First-principles data

Compound; Symmetry; Case; Theory; ⁶⁷Zn electric quadrupole coupling e²qQ/h [MHz]; Voronoi spin population of the atom [electrons]
zincite (zinc oxide); -; complex formed by a Cu-on-Zn substitution and a N-on-O substitution, charge +2, spin 1, about Cs symmetry, nucleus: Zn with 3 O at 1.95 Å and 1 N at 2.13 Å, 2.13 Å from the atom with the most spin; PBEsol on HSE06 geometries; 32.6; 0.044
IGZO; P2/m; Rh-on-Ga substitution, Ga and Zn ordered in rows, charge +1, spin 1/2, about Cs symmetry, nucleus: Zn with 4 O at 1.96 to 2.06 Å, 3.42 Å from the atom with the most spin, mean of 2 alike; r2SCAN on HSE06 geometries; 18.0; 0.009